ordered W0.5Mo0.5Al5 [P312] / LDA / DOS within ~0.4 eV of E_F 0.195 states/eV per atom
TaMo3Se8 [P-6m2], ε_biax = +1.6% in the (0001) plane, all other strains zero / GFN1-xTB (tight binding) / DOS within ~0.4 eV of E_F 0.290 states/eV per atom / E_strained − E_unstrained 5.139 meV per atom / mean biaxial stress (tension positive) 2.453 GPa
ordered Ta0.5Nb0.5WO4 [Pm], +2% uniaxial strain parallel to [001] / revPBE / DOS within ~0.4 eV of E_F 0.387 states/eV per atom
GeBi2Ga2Te7 [P-3m1] / LDA / DOS within ~0.4 eV of E_F 0.368 states/eV per atom